First-principles data

SevenNet-0 (machine-learned potential) predicts that Sn2Sc6N (space group Fm-3m) has a lowest optical phonon at the zone centre (negative if imaginary) of 60.97 cm⁻¹.

GGA-PBEsol predicts that Zn7S2Se2Te3 (space group C2/m) has a lowest optical phonon at the zone centre (negative if imaginary) of -62.60 cm⁻¹.

PET-OMat-S (machine-learned potential) gives Zn2Mg3Se2Te3 (space group R3m) a lowest optical phonon at the zone centre (negative if imaginary) of 27.77 cm⁻¹.

GGA-PBEsol predicts that AlGaIn2O6 (space group P-6m2) (+2.4% isotropic strain within the (0001) plane) has a lowest optical phonon at the zone centre (negative if imaginary) of 88.22 cm⁻¹, a mean lattice thermal conductivity at 300 K of 13.90 W/(m K), a lattice thermal conductivity across the c axis at 300 K of 13.92 W/(m K), a lattice thermal conductivity along the c axis at 300 K of 13.86 W/(m K) and a mean lattice thermal conductivity at 300 K with a single isotope of each element of 13.93 W/(m K).

CHGNet 0.3.0 (machine-learned potential) gives Mn2CoGe (space group F-43m) (-0.75% uniaxial strain along [001]) a lowest optical phonon at the zone centre (negative if imaginary) of -44.49 cm⁻¹.

PET-OMat-S (machine-learned potential) predicts that InLa2MgN (space group P4/mmm) has a lowest optical phonon at the zone centre (negative if imaginary) of 60.86 cm⁻¹.

HSE gives RuCuAg2 (space group P4mm) a lowest optical phonon at the zone centre (negative if imaginary) of 70.46 cm⁻¹.

r²SCAN gives Mg2STe (space group R-3m) a lowest optical phonon at the zone centre (negative if imaginary) of 66.16 cm⁻¹.